First-principles data

formula & space group & case & functional & remark & vacuum work function [eV] \\
\hline
Zr$_{3}$Ti$_{3}$SiAs$_{2}$(10-10) surface & No. 189 & film thickness 6.0 Å & r2SCAN+SOC & - & 3.58 \\
ZrTiCu(100) surface & No. 129 & film thickness 6.1 Å & r²SCAN & - & 3.44 \\
CoGaGe & P4/nmm & (100) surface, 5.9 Å film & GGA-PBEsol & - & 4.87 \\
Sc$_{5}$NiAg$_{4}$ & - & (110) film, ~9 Å thick, indexed on the ordered crystal's axes & GGA-PBEsol & - & 3.53 \\
YSc2Pd4In & R-3m & (10-10) surface, 5.4 Å film & r²SCAN & - & 3.47 \\
Hf$_{2}$TaNbGe$_{2}$(100) surface & No. 71 & film thickness 7.6 Å & r2SCAN+SOC & - & 4.12 \\
ZrMo$_{2}$Se$_{4}$Te$_{2}$ & No. 8 & sheet, 2 monolayers & HSE06+D3(BJ) & doubtful & 5.15 \\
Ga2PdSc4Zn (11-20) & R-3m, no. 166 & 4.7 Å film & HSE & - & 3.63 \\